Simulation summary

Task: estimate the r2SCAN on HSE06 geometries result for a manganese substitutional on aluminum in wurtzite AlN (P6₃mc) (charge +1, spin 3/2, about Cs symmetry, nucleus: Al with 4 N at 1.87 to 1.93 Å, 3.15 Å from the atom with the most spin, mean of 2 alike) (remark: the isotropic part lacks core polarization).
Answer: isotropic ²⁷Al hyperfine coupling a 9.60 MHz and axial ²⁷Al hyperfine coupling b (A∥ = a + 2b) 0.95 MHz

Q: What does HSE06 give for a zirconium substitutional on aluminum next to a carbon substitutional on aluminum in sapphire (Al₂O₃) (charge -1, spin 1/2, about C1 symmetry, nucleus: Al with 6 O at 1.81 to 2.04 Å, 3.13 Å from the atom with the most spin) (remark: this charge is never the stable one; the isotropic part lacks core polarization)?
A: The isotropic ²⁷Al hyperfine coupling a is 17.7 MHz and the axial ²⁷Al hyperfine coupling b (A∥ = a + 2b) is 1.75 MHz.